With r2SCAN (VASP), we obtain for substitutional Sn on the Ga sublattice at an anti-phase boundary on (110) in cubic GaAs (gallium arsenide) (F-43m, no. 216) (after sliding sideways from the ideal structure, charge +1) (remark: not checked against measurements) a segregation energy at the site closest to the fault plane (negative = bound) of -0.271 eV.
Calculations on a single Mo adatom on Mo(110) with 25% of the surface-layer atoms replaced by Ir with GGA-PBEsol (remark: not checked against measurements; the added element's arrangement is assumed) yield a lowest hopping diffusion barrier of 1.118 eV and an E_exch, barrier for swapping with a top-layer atom of 1.807 eV.
With HSE06 on r2SCAN geometries, we obtain for an O atom (bonded to 3 In and 1 Zn at 1.97 to 2.34 Å) in a-In–Ga–Zn–O with cation ratio In:Ga:Zn = 2:1:1 (defect-free, quenched sample 3) (remark: such values missed their lab check; a learned potential made the glass) a ¹⁷O quadrupolar coupling constant C_Q of -2.21 MHz.
Calculations on the reaction of adsorbed cyclo[CH(O)CH2CHCHCHCH] with adsorbed O to adsorbed cyclo[CCHCH2CH(O)CHCH] and OH on Ru(10-15) with rev-vdW-DF2 (remark: this method missed its lab check) yield an activation energy relative to the separately adsorbed reactants of 1.34 eV.
With RPBE//r2SCAN+rVV10, we obtain for the etch step *CoBr + *Br → CoBr2(g) (the Co is an adatom, and takes Br from the terrace) on Co(0001) with 1.2 Br per nm² on its terrace (0.84 nm² cell) (remark: not checked against measurements; a higher saddle may lie on the way; the open-shell product is less sure; the saddle may be that of another motion) a largest cumulative energy rise from any state to a later one on the reaction and desorption pathway of 2.00 eV.
Calculations on the gas-phase reaction CH2CHOH → CH2CHO + H with r2SCAN-D4//PBE0-D3(BJ) (remark: not checked against measurements) yield a reaction enthalpy at 298 K of 333.9 kJ/mol.
Calculations on the reaction P2* → 2 P* on Si-terminated CoSi2(111) with rev-vdW-DF2 (remark: this method missed its lab check; the saddle has no imaginary mode on a rigid slab) yield an activation energy from the adsorbed reactant of 0.38 eV.
Calculations on F on O's site in free-standing monolayer SnO with HSE06 hybrid DFT (remark: the defect holds the carrier little better than the perfect sheet does; such values missed their lab check) yield a trap level E_t − E_v (-/2-) of 4.07 eV, a trap depth E_c − E_t (-/2-) of -0.08 eV and a charge-state transition energy E(-1/-2) on the absolute vacuum scale of -2.03 eV.
With RPBE//rev-vdW-DF2, we obtain for the reaction C6H6* → CHCHCHCHCHCH* on Ni(111) an activation energy from the adsorbed reactant of 1.22 eV and an apparent activation barrier, referenced to the gas-phase reactant of 1.22 eV.
With HSE06 hybrid DFT, we obtain for H interstitial in amorphous In-Ga-Zn-O (In:Ga:Zn = 1:2:1) (32 sampled sites that can trap electrons, Fermi level at the conduction band minimum) (remark: a learned potential made the glass) a percentage of sites favoring the +1 charge state energetically of 94 % and a percentage of sites favoring the -1 charge state energetically of 6 %.
With HSE06 hybrid DFT, we obtain for interstitial H in amorphous InGaZnO4 of low density (5.53 g/cm³) (168-atom sample no. 1) (remark: a learned potential made the glass; not checked against measurements; the RPA puts such levels lower in energy) a +1/-1 charge-state transition level measured downward from the CBM (each charge at its preferred site, non-hydride configurations excluded at -1) of -0.78 eV and an energy of the conduction band minimum relative to the (+1/-1) transition level, between each charge state's most favourable site of -0.35 eV.
Calculations on the etch step F(g) → F (on its neighbour Si), with the surface's Si-Si parted (the first reaction of F• near the Si-Si back bond of (*Si)2SiCl2; once the site has reacted with 1 Cl2) on Cl-terminated Si(111) with one Cl per top-layer Si atom (1.15 nm² cell) with HSE06-D3(BJ)//r2SCAN+rVV10 (remark: this method missed its lab check on barriers; a barrierless path may exist; an adsorbed atom starts beneath the surface; another bond may react more easily; includes the strain of a crowded layer; its electronic state is in doubt; semilocal DFT tends to lower or remove radicals' barriers; the etchant has already bound at the start; the saddle covers only part of the step; the saddle may be that of another motion) yield an activation energy of the reverse reaction of 1.16 eV.